Calculated properties

Compound  Symmetry  Theory  Result
rhombohedral La2PtTe  R-3m, rhombohedral  r²SCAN+rVV10  number of electrons in occupied 5d states per La atom 2.0; occupied La 5d band center relative to the Fermi level -2.75 eV; number of electrons in occupied 4f states per La atom 0.2; occupied La 4f band center relative to the Fermi level -2.51 eV; number of electrons in occupied 5d states per Pt atom 8.9; occupied Pt 5d band center relative to the Fermi level -3.70 eV
Rb2AuBi  Cmcm  r²SCAN+rVV10  incompressibility 16 GPa
triclinic lanthanum tantalum oxynitride (LaTaON2)  P1, triclinic  r2SCAN meta-GGA  average electron effective mass 0.55 m₀
orthorhombic KCdSb  Pnma, orthorhombic  r²SCAN+rVV10  K-site Vzz 0.98 ×10²¹ V/m²; EFG asymmetry parameter η at the K site 0.37; absolute value of the nuclear quadrupole coupling constant of potassium 1.43 MHz; K NQR frequency ν_NQR (highest line) 0.732 MHz; Cd-site Vzz 1.69 ×10²¹ V/m²; EFG asymmetry parameter η at the Cd site 0.64
tetragonal AgNi2F6  P4_2/mnm, tetragonal  HSE06 hybrid DFT  theoretical Eg (direct) 2.04 eV
tetragonal NaPuMoO4(SO4)  I-4, tetragonal  r²SCAN+U  magnetization 0.38 T
tetragonal Ru2MnAl  P4/mmm, tetragonal  r2SCAN meta-GGA  density of states at the Fermi level 0.51 per eV per atom
Mo2PtC  P-3m1  r2SCAN meta-GGA  theoretical band gap including spin-orbit coupling 0.00 eV
trigonal RbHgSbCl6  P312, trigonal  r²SCAN+rVV10 shifted to the HSE06 gap  direct-transition absorption onset at α = 1 × 10⁴ cm⁻¹ 3.71 eV; theoretical absorption onset relative to the band gap 0.31 eV; direct-transition absorption onset at α = 10 × 10⁴ cm⁻¹ 4.54 eV; α at 589 nm (direct transitions only) 0.00 per μm; ideal solar cell efficiency η (thickness L = 0.5 μm, direct absorption) 0.3 %
orthorhombic Sr3CeS7  Imm2, orthorhombic  r²SCAN+rVV10  mean atomic volume 25 A^3/atom
tetragonal LaNi4Sn2  I4/mcm, tetragonal  r2SCAN meta-GGA  number of electrons in occupied 5s states per Sn atom 1.4; occupied Sn 5s band center relative to the Fermi level -8.22 eV; number of electrons in occupied 5p states per Sn atom 3.0; occupied Sn 5p band center relative to the Fermi level -3.49 eV
hexagonal Nd2Ni12As7  P-6, hexagonal  r2SCAN meta-GGA  density of states at the Fermi level 0.47 per eV per atom